DFT results

formula & case & theory & remark & result \\
\hline
B-substituted wurtzite Al$_{0.67}$Sc$_{0.33}$N (8.33% cation-site substitution) & (0001) film, ε$_{xx}$ = ε$_{yy}$ = -2%, single SQS cell (Al$_{28}$Sc$_{16}$B$_4$N$_{48}$), single ferroelectric domain & DFT (PBEsol) & not checked against measurements & elastic constant C11 295 GPa; elastic constant C12 159 GPa; elastic constant C13 124 GPa; elastic constant C33 208 GPa; elastic constant C44 78 GPa \\
Ga-substituted wurtzite AlN (8.33% cation-site substitution) & single-domain, fully relaxed Al$_{44}$Ga$_4$N$_{48}$ supercell, one special quasi-random structure & DFT (r2SCAN) & not checked against measurements & elastic constant C11 403 GPa; elastic constant C12 137 GPa; elastic constant C13 103 GPa; elastic constant C33 389 GPa; elastic constant C44 120 GPa \\
wurtzite GaN alloyed with Li and Hf at 4.17% and 8.33% of the cation sites, respectively & single-domain, fully relaxed Ga$_{42}$Hf$_4$Li$_2$N$_{48}$ supercell, one special quasi-random structure & DFT (r2SCAN) & not checked against measurements & elastic constant C11 318 GPa; elastic constant C12 126 GPa; elastic constant C13 101 GPa; elastic constant C33 333 GPa; elastic constant C44 86 GPa \\
wurtzite GaN alloyed with Be and Si at 12.5% and 12.5% of the cation sites, respectively & single-domain, fully relaxed Ga$_{36}$Be$_6$Si$_6$N$_{48}$ supercell, one special quasi-random structure & DFT-LDA & not checked against measurements & elastic constant C11 381 GPa; elastic constant C12 135 GPa; elastic constant C13 99 GPa; elastic constant C33 407 GPa; elastic constant C44 103 GPa \\
wurtzite AlN alloyed with Zn and Si at 8.33% and 8.33% of the cation sites, respectively & (0001) film, ε$_{xx}$ = ε$_{yy}$ = 0%, single SQS cell (Al$_{40}$Zn$_4$Si$_4$N$_{48}$), single ferroelectric domain & DFT-LDA & not checked against measurements & elastic constant C11 387 GPa; elastic constant C12 143 GPa; elastic constant C13 113 GPa; elastic constant C33 369 GPa; elastic constant C44 110 GPa \\
wurtzite Al$_{0.75}$Sc$_{0.25}$N doped with Si (6.25% of cation sites), charge-compensated by cation vacancies (2.08% of cation sites) & (0001) film, ε$_{xx}$ = ε$_{yy}$ = +3%, single SQS cell (Al$_{32}$Sc$_{12}$Si$_3$N$_{48}$), single ferroelectric domain & r2SCAN+rVV10 & not checked against measurements & elastic constant C11 290 GPa; elastic constant C12 117 GPa; elastic constant C13 114 GPa; elastic constant C33 159 GPa; elastic constant C44 118 GPa \\
wurtzite AlN alloyed with Be and Zr at 8.33% and 8.33% of the cation sites, respectively & single-domain, fully relaxed Al$_{40}$Be$_4$Zr$_4$N$_{48}$ supercell, one special quasi-random structure & hybrid DFT (HSE06) & not checked against measurements & elastic constant C11 364 GPa; elastic constant C12 141 GPa; elastic constant C13 121 GPa; elastic constant C33 305 GPa; elastic constant C44 111 GPa \\
wurtzite GaN with Mg on 25% of the cation sites and Hf on 25% of the cation sites & stress-free, one quasi-random Ga24Mg12Hf12N48 cell, single domain & r2SCAN+rVV10 & not checked against measurements & elastic constant C11 260 GPa; elastic constant C12 130 GPa; elastic constant C13 116 GPa; elastic constant C33 176 GPa; elastic constant C44 77 GPa \\
HfO$_2$ (polar orthorhombic Pca2₁) doped with In on 6.25% of the cation sublattice and charge-balanced by vacancies on 1.56% of O sites & one Hf$_{30}$In$_2$O$_{63}$ quasi-random supercell as a single-domain (001) film, equibiaxial strain of 0%, Voigt axes set with 1 on the long axis and 3 on the polarization vector counted from the fluorite structure & r2SCAN+rVV10 & not checked against measurements & elastic constant C11 393 GPa; elastic constant C22 405 GPa; elastic constant C33 406 GPa; elastic constant C23 136 GPa; elastic constant C13 121 GPa; elastic constant C12 156 GPa \\
HfO$_2$ (polar orthorhombic Pca2₁) doped with Y on 12.5% of the cation sublattice and charge-balanced by vacancies on 3.12% of O sites & one Hf$_{28}$Y$_4$O$_{62}$ quasi-random supercell as a single-domain (111) film, equibiaxial strain of 0%, Voigt axes set with 1 on the long axis and 3 on the polarization vector counted from the fluorite structure & DFT-LDA & not checked against measurements & elastic constant C11 360 GPa; elastic constant C22 396 GPa; elastic constant C33 399 GPa; elastic constant C23 141 GPa; elastic constant C13 130 GPa; elastic constant C12 158 GPa \\
wurtzite Al$_{0.75}$Sc$_{0.25}$N in which Zn replaces 18.8% of the cations and 6.25% of the N sites are left vacant for charge compensation & single-domain, fully relaxed Al$_{27}$Sc$_{12}$Zn$_9$N$_{45}$ supercell, one special quasi-random structure & hybrid DFT (HSE06) & not checked against measurements & elastic constant C11 260 GPa; elastic constant C12 125 GPa; elastic constant C13 109 GPa; elastic constant C33 188 GPa; elastic constant C44 82 GPa \\
Mg-substituted wurtzite ZnO (50% cation-site substitution) & (0001) film, ε$_{xx}$ = ε$_{yy}$ = -2%, single SQS cell (Zn$_{24}$Mg$_{24}$O$_{48}$), single ferroelectric domain & DFT-LDA & not checked against measurements & elastic constant C11 218 GPa; elastic constant C12 132 GPa; elastic constant C13 115 GPa; elastic constant C33 237 GPa; elastic constant C44 38 GPa \\
Ga- and V-codoped o-Hf$_{0.5}$Zr$_{0.5}$O$_2$ (Pca2₁), Ga at 9.38% and V at 9.38% of the cation sublattice & unstressed, one Hf$_{13}$Zr$_{13}$Ga$_3$V$_3$O$_{64}$ special quasi-random structure, single-domain, long axis labelled 1, positive 3 along the polarization relative to the fluorite parent phase & DFT (PBEsol) & not checked against measurements & elastic constant C11 235 GPa; elastic constant C22 336 GPa; elastic constant C33 342 GPa; elastic constant C23 128 GPa; elastic constant C13 77 GPa; elastic constant C12 98 GPa \\
wurtzite AlN alloyed with Be and Ge at 12.5% and 12.5% of the cation sites, respectively & single-domain, fully relaxed Al$_{36}$Be$_6$Ge$_6$N$_{48}$ supercell, one special quasi-random structure & r2SCAN+rVV10 & not checked against measurements & elastic constant C11 399 GPa; elastic constant C12 133 GPa; elastic constant C13 102 GPa; elastic constant C33 379 GPa; elastic constant C44 119 GPa \\
Hf$_{0.5}$Zr$_{0.5}$O$_2$ in the polar orthorhombic Pca2_1 structure with Al replacing 6.25% and Sc replacing 6.25% of the cations, charge-balanced by vacancies on 3.12% of the O sites & unstressed, one Hf$_{14}$Zr$_{14}$Al$_2$Sc$_2$O$_{62}$ special quasi-random structure, single-domain, long axis labelled 1, positive 3 along the polarization relative to the fluorite parent phase & hybrid DFT (HSE06) & not checked against measurements; a more distorted form of the stress-free polar phase is lower & elastic constant C11 313 GPa; elastic constant C22 387 GPa; elastic constant C33 387 GPa; elastic constant C23 126 GPa; elastic constant C13 95 GPa; elastic constant C12 129 GPa \\
wurtzite AlN alloyed with Mg and Zr at 8.33% and 8.33% of the cation sites, respectively & single-domain, fully relaxed Al$_{40}$Mg$_4$Zr$_4$N$_{48}$ supercell, one special quasi-random structure & r2SCAN+rVV10 & not checked against measurements & elastic constant C11 353 GPa; elastic constant C12 142 GPa; elastic constant C13 116 GPa; elastic constant C33 304 GPa; elastic constant C44 107 GPa \\